Computed values

According to r2SCAN+rVV10, palladium(111) in contact with tungsten trioxide (010) (remark: this method failed a lab check: a work of adhesion's change between two substrates) has an interface separation energy of 0.620 J m⁻², an adhesion work (no more than twice the surface energy of the metal) of 0.617 J m⁻² and an equilibrium wetting angle θeq of 132 degrees.
According to r2SCAN+rVV10, AlInAs2(100) [zincblende (110)] on a potassium bismuthide (0001) substrate has a work of separation per unit area of 0.384 J m⁻², a shortest nearest-neighbour distance across the interface of 3.00 Å and an interface dipole (ID) of 1.87 eV.